Computed values

Crystal & System & Theory & Remark & Cl Bader charge (ground state) [e] & Cl Bader charge (core-hole state, incl. hole charge) [e] & ΔN$_{Bader}$ of the adsorbate (core-hole state minus ground state, overestimates charge transfer) & Peak-to-peak variation of the initial-state chlorine 2p3/2 shift among like atoms [eV] \\
\hline
hydroxylated α-Al$_2$O$_3$(0001) slab carrying 15.3 bridging OH groups per square nanometer of surface & Cl atom (bonded to Al; accepting an H bond from O; Cl-Al 2.19 Å; one of 3 alike) of intact adsorbed Al2Cl6, adsorbed at an areal density of 0.73/nm² & r2SCAN on r2SCAN+rVV10 geometries & partly dissociated, with a bond stretched by over 18% & -0.80 & 0.01 & 0.12 & 0.24 \\